Computed values

bare W(110), reaction [C4H9S]* + ZrCp(NMe2)3 → NMe2* + [C4H9S]Zr(C5H5)(NMe2)2 (ZrCp(NMe2)3 = (cyclopentadienyl)tris(dimethylamido)zirconium) at a full inhibitor layer of butanethiol (bound by BuSH → C4H9S* + ½ H2; 6.1 per nm²), 1.48 nm² cell, gas at 10 Pa by transition-state theory on rev-vdW-DF2//r2SCAN+rVV10 (remark: not checked against measurements; an inhibitor lifts off the surface, over an unknown barrier; from a constrained structure, not a true saddle; the final products' energy is unknown; with estimated vibrations) -> log10 of the net rate per site in s⁻¹, ignoring competing reactions (150 °C) -108.1, log10 of the net rate per site in s⁻¹, ignoring competing reactions (250 °C) -88.8, log10 of the net rate per site in s⁻¹, ignoring competing reactions (350 °C) -75.7
clean TiN (100) facet, reaction [C5H4N]* + Mo(CO)6 → [C5H4N]Mo(CO)5* + CO at a full inhibitor layer of pyridine (bound by pyridine → C5H4N* + ½ H2; 4.5 per nm²), less one molecule per cell,, 1.78 nm² supercell, gas pressure 10 Pa by transition-state theory on r2SCAN+rVV10 (remark: not checked against measurements; from a constrained structure, not a true saddle; its electronic state is in doubt; the final products' energy is unknown; with estimated vibrations) -> log10 of the net rate per site in s⁻¹, ignoring competing reactions (150 °C) -44.2, log10 of the net rate per site in s⁻¹, ignoring competing reactions (250 °C) -36.1, log10 of the net rate per site in s⁻¹, ignoring competing reactions (350 °C) -30.6